compound	case	functional	remark	s contribution to the local spin moment in the PAW sphere [electrons]	atomic p spin population (PAW sphere) [electrons]	d spin density integrated over the atom's PAW sphere [electrons]
amorphous InGaZnO$_{4}$ with a low mass density of 4.75 g cm⁻³	In atom (neighbours O at 2.05, 2.07, 2.10, 2.17 and 2.35 Å; nearest metal Zn at 2.91 Å; 4.66 Å from the defect) at interstitial H (charge 0; as H on metal; nearest metals Zn at 1.7 Å, Ga at 2.0 Å, Zn at 3.3 Å, Zn at 3.7 Å and In at 3.7 Å)	HSE06 on r2SCAN geometries	a learned potential made the glass; the structure isn't a minimum in HSE06; this form is never the stable one in HSE06	-0.002	-0.002	0.003